First-principles data

We ran HSE06 on monoclinic Bi$_2$Mg$_3$O$_6$(OH)$_4$ (Cm, no. 8) and found that its calculated smallest direct gap is 2.81 eV.
We ran r2SCAN on the (105) surface of Zn3Si2P2Se4 (I-42d) (remark: may be polar) and found that its surface energy is 0.7 J/m^2.
We ran HSE06 on triclinic Zn$_{75}$In$_4$Cr$_{25}$N$_{104}$ (P1, no. 1) and found that its calculated bandgap energy is 1.5 eV.
We ran r2SCAN on CsK3 (P63/mmc) and found that its mass density is 1.18 g/cm^3, its energy relative to competing phases is 9 meV per atom, its atomization energy per atom is 0.80 eV per atom and its density of states at the Fermi energy is 0.74 per eV per atom.